| crystal | space group | system | method | result |
|---|---|---|---|---|
| BaCaMgCd6P6 | P312 | - | r2SCAN | density 5.09 g/cm³; energy above competing phases 60 meV/atom; cohesive energy 2.73 eV/atom |
| ordered Ga0.5Al0.5Sb | R3m | temperature: 300 | r2SCAN+rVV10 | lattice thermal conductivity along c at 300 K by the Boltzmann equation in r2SCAN 38.04 W/(m K) |